First-principles data

YCo2GaC [Cmcm] | r2SCAN | elongation of the equilibrium shape: 1.16 | flatness of the equilibrium shape: 1.002 | mean surface energy of the equilibrium shape: 1.80 J/m² | formation energy of a 5 nm particle: -0.152 eV per atom | sphericity of the equilibrium shape: 0.94